Within DFT-PBEsol, Na2Zn2AsSb [P4mm] is found to have a cell length a of 4.257 Å, a unit-cell parameter c of 7.252 Å, a crystallographic density D_x of 4.718 g cm⁻³, a ⟨d_NN⟩ of 2.788 Å and a mean bond length at the As site for 4-fold coordination of 2.604 Å.
Within DFT-PBE, Ba2Te3 [I4_1md] is found to have a cell length a of 6.592 Å, a unit-cell parameter c of 18.17 Å, a crystallographic density D_x of 5.530 g cm⁻³, a ⟨d_NN⟩ of 3.186 Å and a closest atom–atom distance of 2.821 Å.
Within PBE+D3(BJ), NbWSe2Te2 [P-6m2] is found to have a cell length a of 3.457 Å and a unit-cell parameter c of 12.95 Å.
Within DFT-PBEsol, ordered In0.5Ga0.5P0.5As0.5 [Pmm2] is found to have a cell length a of 4.050 Å, a lattice constant b of 4.076 Å, a unit-cell parameter c of 5.800 Å, a crystallographic density D_x of 5.037 g cm⁻³, a ⟨d_NN⟩ of 2.449 Å and a mean bond length at the Ga site for 4-fold coordination of 2.429 Å.
Within DFT-PBEsol, boron substituting for silicon in orthorhombic tridymite (silica) [C222_1] (sublattice concentration 1/12) is found to have a cell length a of 4.952 Å, a lattice constant b of 8.677 Å, a unit-cell parameter c of 8.298 Å, an avg. dopant–NN distance (4 neighbors) of 1.453 Å and a relative variation of the volume per atom of -2.849 %.
Within DFT-PBEsol, Ge6Si [Cm] is found to have a cell length a of 13.24 Å, a lattice constant b of 4.000 Å, a unit-cell parameter c of 11.96 Å and a conventional-cell β of 95.70 degrees.
Pb3S2Se [P-3m1] was studied in DFT-PBEsol, where its cell length a equals 4.220 Å and its unit-cell parameter c equals 10.33 Å.
ordered Sn0.125Si0.375Ge0.5 [P3m1] was studied in DFT-PBEsol, where its cell length a equals 4.020 Å and its unit-cell parameter c equals 13.22 Å.
In2GaNAs2 [Imm2] was studied in DFT-PBE, where its cell length a equals 3.918 Å, its lattice constant b equals 12.22 Å, its unit-cell parameter c equals 5.605 Å, its crystallographic density D_x equals 5.731 g cm⁻³, its ⟨d_NN⟩ equals 2.288 Å and its closest atom–atom distance equals 2.182 Å.
ordered HfGe0.5Si0.5O4 [Pm] was studied in DFT-PBEsol, where its cell length a equals 4.530 Å, its lattice constant b equals 3.033 Å, its unit-cell parameter c equals 9.197 Å, its crystallographic density D_x equals 7.697 g cm⁻³, its ⟨d_NN⟩ equals 1.901 Å and its conventional-cell β equals 90.50 degrees.
Gold substituting for nickel (site 2 of 3) in Ni3Al5 [P4/mmm] (8.33% Au doping) was studied in DFT-PBEsol, where its cell length a equals 3.825 Å, its unit-cell parameter c equals 7.117 Å, its avg. dopant–NN distance (12 neighbors) equals 2.785 Å and its relative variation of the volume per atom equals 2.277 %.
AlInN2 [R3m] was studied in DFT-PBEsol, where its cell length a equals 3.301 Å and its unit-cell parameter c equals 16.39 Å.